{"compound": "In2Al4P3As3", "space_group": "P3m1", "system": "Ge substituting for In (next to 3 As and 1 P), 1 in 8", "method": "AM05", "remark": "doubtful: the moment doesn't fit the electron count, so bands are partly filled on this k-mesh", "net spin magnetisation per cell [μB]": 0.554, "maximum spin magnetic moment on a single atom [μB]": 0.074}
{"compound": "Cu3Fr3As2", "space_group": "R-3m, no. 166", "system": "As-site C, 1 in 8", "method": "r2SCAN+D3(BJ)", "net spin magnetisation per cell [μB]": 1, "maximum spin magnetic moment on a single atom [μB]": 0.258}
{"compound": "Al3GaIn2As6", "space_group": "P3m1, no. 156", "system": "neutral As vacancy (site 2 of 6), 36-atom cell", "method": "mBEEF", "remark": "doubtful", "net spin magnetisation per cell [μB]": 0.333, "maximum spin magnetic moment on a single atom [μB]": 0.040}
{"compound": "Bi2Ge3O9", "space_group": "P63/m", "system": "B substituting for Ge, 1 in 6", "method": "r2SCAN+rVV10", "net spin magnetisation per cell [μB]": 1, "maximum spin magnetic moment on a single atom [μB]": 0.364}
{"compound": "BiInO4", "space_group": "Cmmm, no. 65", "system": "O-site N (next to 2 Bi and 1 In), 1 in 16", "method": "PBEsol", "net spin magnetisation per cell [μB]": 1, "maximum spin magnetic moment on a single atom [μB]": 0.805}
{"compound": "Ruddlesden-Popper Ba2SnO4", "space_group": "I4/mmm", "system": "Na substituting for Ba, 1 in 10", "method": "PBEsol", "net spin magnetisation per cell [μB]": 1, "maximum spin magnetic moment on a single atom [μB]": 0.105}
{"compound": "AlGa2In3N6", "space_group": "P2, no. 3", "system": "N-site C (next to 2 Ga and 2 In), 1 in 12", "method": "BEEF-vdW", "remark": "doubtful: the moment doesn't fit the electron count, so bands are partly filled on this k-mesh", "net spin magnetisation per cell [μB]": 0.540, "maximum spin magnetic moment on a single atom [μB]": 0.153}
{"compound": "Ga2RaSiSe6", "space_group": "P1, no. 1", "system": "neutral H at an interstitial site, 30-atom cell", "method": "r²SCAN", "net spin magnetisation per cell [μB]": 1, "maximum spin magnetic moment on a single atom [μB]": 0.342}
{"compound": "scheelite-type WBaO4", "system": "W-site Hf, 1 in 4", "method": "r²SCAN", "net spin magnetisation per cell [μB]": 2, "maximum spin magnetic moment on a single atom [μB]": 0.685}
{"compound": "Zn6BeS4Te3", "space_group": "Cm, no. 8", "system": "Zn-site Cu (site 3 of 6), 1 in 12", "method": "LDA", "remark": "doubtful", "net spin magnetisation per cell [μB]": 0.009, "maximum spin magnetic moment on a single atom [μB]": 0.001}
{"compound": "Zn4P6N12Se", "space_group": "I-43m", "system": "C substituting for N, 1 in 24", "method": "r²SCAN", "net spin magnetisation per cell [μB]": 1, "maximum spin magnetic moment on a single atom [μB]": 0.442}
{"compound": "thortveitite (Sc2Si2O7)", "system": "Sc-site Er, 1 in 8", "method": "PBEsol", "net spin magnetisation per cell [μB]": 3, "maximum spin magnetic moment on a single atom [μB]": 2.874}
{"compound": "TaLi3O4", "space_group": "P2/c, no. 13", "system": "neutral Li vacancy (site 6 of 6), 48-atom cell", "method": "vdW-DF", "net spin magnetisation per cell [μB]": 0.998, "maximum spin magnetic moment on a single atom [μB]": 0.157}
{"compound": "V2FeAg2KO8", "space_group": "P-3, no. 147", "system": "neutral K on the Ag site, 42-atom cell", "method": "r2SCAN+rVV10", "remark": "not the ground state", "net spin magnetisation per cell [μB]": 15, "maximum spin magnetic moment on a single atom [μB]": 4.028}
{"compound": "stannite-type SnCdCu2Te4", "system": "Cd-site Mo, 1 in 4", "method": "PBEsol", "remark": "doubtful: the moment doesn't fit the electron count, so bands are partly filled on this k-mesh", "net spin magnetisation per cell [μB]": 1.315, "maximum spin magnetic moment on a single atom [μB]": 0.804}
{"compound": "Al2CaO4", "space_group": "P21/m, no. 11", "system": "O-site H (site 3 of 4), 1 in 16", "method": "OFR2", "net spin magnetisation per cell [μB]": 1, "maximum spin magnetic moment on a single atom [μB]": 0.089}
{"compound": "scheelite-type BaMoO4", "space_group": "I41/a", "system": "Na substituting for Ba, 1 in 4", "method": "LDA", "net spin magnetisation per cell [μB]": 0.955, "maximum spin magnetic moment on a single atom [μB]": 0.059}
{"compound": "ordered In0.5Ga0.5P0.25As0.75", "space_group": "Amm2, no. 38", "system": "In-site Ti, 1 in 8", "method": "r2SCAN+rVV10", "net spin magnetisation per cell [μB]": 1, "maximum spin magnetic moment on a single atom [μB]": 0.824}
{"compound": "LiNbO2", "space_group": "P63/mmc", "system": "Re substituting for Nb, 1 in 8", "method": "vdW-DF-cx", "net spin magnetisation per cell [μB]": 1.978, "maximum spin magnetic moment on a single atom [μB]": 0.664}
{"compound": "ZrPdAs", "space_group": "P63/mmc", "system": "Ti substituting for Zr (site 1 of 2), 1 in 16", "method": "MS-B86bl", "remark": "doubtful: the moment doesn't fit the electron count, so bands are partly filled on this k-mesh", "net spin magnetisation per cell [μB]": 0.547, "maximum spin magnetic moment on a single atom [μB]": 0.765}
{"compound": "Fe3LaGe2", "space_group": "P63/mmc, no. 194", "system": "neutral N at an interstitial site, 36-atom cell", "method": "PBEsol", "remark": "doubtful", "net spin magnetisation per cell [μB]": 28.16}
{"compound": "Ni3CoNb2", "space_group": "P63/mmc, no. 194", "system": "Co-site Fe, 1 in 6", "method": "r²SCAN", "remark": "doubtful", "net spin magnetisation per cell [μB]": 26.89}
{"compound": "Pb7SnS8", "space_group": "P4/mmm", "system": "neutral S-on-Pb antisite (site 4 of 4), 32-atom cell", "method": "r2SCAN+rVV10", "remark": "doubtful: the moment doesn't fit the electron count, so bands are partly filled on this k-mesh", "net spin magnetisation per cell [μB]": 2.518, "maximum spin magnetic moment on a single atom [μB]": 1.489}
{"compound": "InCu4Gd", "space_group": "F-43m, no. 216", "system": "neutral Gd vacancy, 24-atom cell", "method": "PBEsol", "remark": "doubtful", "net spin magnetisation per cell [μB]": 21.48, "maximum spin magnetic moment on a single atom [μB]": 6.812}